Simulation summary

| Crystal | Space group | Case | Theory | Remark | Result |
|---|---|---|---|---|---|
| As4Te5 | P21/m | - | HSE12s | - | calculated band-gap energy 1.34 eV |
| tin cadmium sulfide (SnCdS2) | R-3m | at 1.5 GPa | DFT (r2SCAN) | - | lattice parameter a 3.984 Å; lattice constant c 19.25 Å; crystal density 5.558 g/cm3; mean nearest-neighbour distance 2.774 Å; mean bond length between the Cd site and its 6 nearest neighbours 2.743 Å |
| chromium tantalum niobium carbide (Cr2TaNbC4) | R3m | R3m order with 30% unlike pairs | PET-OMat-S (machine-learned potential) | - | Voigt–Reuss–Hill shear modulus 149.3 GPa; isotropic Young's modulus in the Voigt–Reuss–Hill (VRH) scheme 370.6 GPa; maximum phonon frequency at Γ (simulation cell) 653.9 cm^-1; energy relative to the R-3m ordering with 40% unlike pairs -2.011 meV/atom; Poisson's ratio (Voigt–Reuss–Hill average) 0.241; polycrystalline longitudinal sound velocity 7.056 km s⁻¹ |
| Pt-Ni compound Pt5Ni7 | Cm | - | DFT-PBEsol | - | net spin moment 0.47 μ_B/atom |
| Co-Ni compound Co5Ni | Cmmm | +1.6% uniaxial strain along [100], other dimensions held | HSEsol | - | density of states within about 0.2 eV of the Fermi energy 0.342 states/eV per atom; near-EF spin polarization -44.26 %; highest spin magnetic moment among all atomic sites 2.085 μB; strain energy 2.158 meV/atom; axial stress under uniaxial loading (tensile positive) 3.912 GPa |
| vanadium tungsten tantalum carbide (VWTa2C4) | R-3m | - | OFR2 | - | density of states within about 0.2 eV of the Fermi energy 0.367 states/eV per atom |
| scandium lead tantalum oxide (ScPb2TaO6) | P4/mmm | - | DFT (LDA) | - | calculated band-gap energy 1.96 eV |
| Nb5C4N | R-3m | - | PET-OMat-S (machine-learned potential) | - | Voigt–Reuss–Hill shear modulus 146.8 GPa; isotropic Young's modulus in the Voigt–Reuss–Hill (VRH) scheme 374.8 GPa; elastic modulus C11 469.3 GPa; elastic modulus C12 169.6 GPa; elastic modulus C13 198.5 GPa; elastic modulus C33 445.4 GPa |
| Cu-In-Sn compound Cu4In3Sn3 | P3m1 | on the lattice of Au4In3Sn3 | DFT (r2SCAN) | doubtful | density of states within about 0.2 eV of the Fermi energy 0.364 states/eV per atom |
| C4H6N4O3S2 | P-1 | at 2 GPa | r²SCAN+D3(BJ)-ATM | doubtful | hole effective mass (harmonic mean over directions) 4.969 m₀ |
| Al2SeS | P2/m | - | PET-MAD-S 1.6 (machine-learned potential) | - | lowest optical phonon frequency at Γ (imaginary shown as negative) 62.78 cm^-1 |
| MnIrCoGe | F-43m | - | hybrid DFT (HSE06) | - | volume per atom 13.3 Å³ per atom |
| IrPdNi4Ge4Si2 | I4mm | - | hybrid DFT (HSE06) | - | density of states within about 0.4 eV of the Fermi energy 0.334 states/eV per atom |
| Pd-Au-Cd compound Pd5AuCd2 | I4/mmm | - | SevenNet-l3i5 (machine-learned potential) | - | E_f -0.28 eV per atom |
| Re-Fe-Pt-Ni compound Re4Fe2PtNi3 | P4mm | - | DFT (LDA) | doubtful: it includes the strain energy of another functional's geometry | E_f 0.12 eV per atom |
| cobalt indium germanide (Co2InGe) | Fm-3m | - | DFT-PBEsol | - | bulk modulus B0 162 GPa |